Within DFT (PBE), CoNiTe2 (P-3m1) ([0001] axis strained uniaxially by +2%) is found to have a length of lattice vector a of 3.949 Å, a c of 5.394 Å, a crystal density of 8.498 g/cm3, an average nearest-neighbor distance of 2.634 Å, a minimum first-shell distance around Co of 2.619 Å and a distance from cobalt to the furthest atom in its first coordination sphere of 2.697 Å. Cr3RuAs4 (P2/m) was studied in DFT (PBEsol), where its D(E) averaged from about 0.2 eV below to about 0.2 eV above EF equals 0.627 states/eV per atom, its DOS spin polarization near EF equals 9.61 % and its maximum atom-resolved spin moment equals 2.447 Bohr magnetons. Within HSE06 hybrid DFT, cubic CsPbBr3 (under biaxial strain of +2% in the (111) plane) is found to have a calculated band-gap energy of 2.3 eV. Within DFT (PBEsol), Sr3Ga (Fm-3m) is found to have a cell volume per atom of 36 Å³ per atom. NbNiAl (Amm2) was studied in DFT (PBE), where its length of lattice vector a equals 8.021 Å, its cell length b equals 5.044 Å and its c equals 8.478 Å. AlB2-type HfB2 was studied in MS2 (remark: doubtful: it includes the strain energy of another functional's geometry), where its ΔHf equals -1.0 eV/atom. In experiments on it, the formation enthalpy is -336.1 kJ/mol (298 K). ordered Sn0.25Si0.75 (P-4m2) ([110] axis strained uniaxially by +0.75%) was studied in PET-OMat-S (machine-learned potential), where its ΔE vs. the undeformed cell equals 0.365 meV per atom and its applied uniaxial stress (σ > 0 for tension) equals 0.645 GPa. A two-dimensional structure of Mo3SSe3Te2 (isotropic in-plane strain of -0.5%) was studied in PET-OMAD-S (machine-learned potential), where its ΔE vs. the undeformed cell equals 0.684 meV per atom and its average in-plane stress σ2D (+ tensile, − compressive) equals -0.675 N/m.